Bi₂MgBa₂ (Ibam, No. 72) / HSE06 + spin-orbit coupling / undoped Seebeck coefficient (a, 300 K) 34 μV/K / undoped Seebeck coefficient (a, 600 K) 61 μV/K / undoped Seebeck coefficient (a, 900 K) 1 μV/K / undoped Seebeck coefficient (b, 300 K) 113 μV/K / undoped Seebeck coefficient (b, 600 K) -44 μV/K / undoped Seebeck coefficient (b, 900 K) -85 μV/K